Calculated properties

Calculations on Ti on Si's site in Pd2Si (space group P-62m) (the lowest of the inequivalent sites, rich limits set by the pure elements or spontaneous vacancies, ignoring other compounds) with RPBE on r2SCAN geometries (remark: not checked against measurements) yield a solution energy (Pd-rich, Ti from bulk Ti) of -1.45 eV and a solution energy (Si-rich, Ti from bulk Ti) of 0.53 eV.
Calculations on a manganese atom occupying a silicon lattice site in niobium disilicide (space group P6<sub>2</sub>22) (rich limits from the elemental reference phases or the onset of spontaneous vacancy formation, neglecting secondary compound phases) with optB86b-vdW on r2SCAN geometries (remark: not checked against measurements) yield a solution energy (Nb-rich, Mn from bulk Mn) of 0.66 eV and a solution energy (Si-rich, Mn from bulk Mn) of 1.46 eV.